DFT results

Task: estimate the HISS result for germanium on the silicon site near the SiO2/Si3N4 interface (distance to interface 2 = 0.9 Å, in a-SiO2, nearest neighbors 1 × N, 3 × O) (remark: one site in one model; a metastable level in HSE06; the same calculation in HSE06 missed its lab check).
Answer: thermodynamic transition level ε(0/-1) relative to the valence band maximum of amorphous Si3N4 3.96 eV and thermodynamic transition level ε(-1/-2) relative to the valence band maximum of amorphous Si3N4 3.68 eV